Calculated properties

[GGA-PBEsol] ScCr2Ge2 [I4/mmm]: lowest optical-branch frequency at the BZ center (negative for an imaginary mode) = 43.52 cm-1
[HLE17] LiY2RuO6 [C2/m], at 10 GPa: net magnetic moment μ = 0.30 μB per atom
[OFR2] AgIn3As2Te2 [P-4m2], under +2.25% shear between [001] and [100]: strain energy per atom = 1.103 meV per atom, σ_shear = 0.517 GPa
[TASK] AgNCO [Cm]: harmonic mean of the directional hole effective masses = 1.790 m₀
[HSE] Ni7PtSn8 [P-3m1], -2.25% uniaxial strain along [1-100], other dimensions held: density of states within about 0.4 eV of the Fermi energy = 0.340 states/eV per atom, strain energy per atom = 5.049 meV per atom, tension-positive uniaxial stress = -4.300 GPa
[GGA-PBEsol] CaSrPBr [R3m]: harmonic mean of the directional hole effective masses = 0.667 m₀
[MACE-MPA-0 (machine-learned potential)] Mn5C3 [I4/mcm] (remark: doubtful: it relaxed to a cell whose proportions differ from the given one's by over 8%): B_0 = 297 GPa
[Stillinger-Weber (force field)] ordered HgS0.4Te0.6 [I-4m2]: volume = 30.0 Å3/atom